We ran r²SCAN-L on CaMg6La (P-6m2) and found that its DOS near E_F (about ±0.4 eV) is 0.742 states/eV per atom.